First-principles data

Within DFT (r2SCAN), RbAsIF3 (P-1) is found to have a V/N of 24.7 Å^3/atom.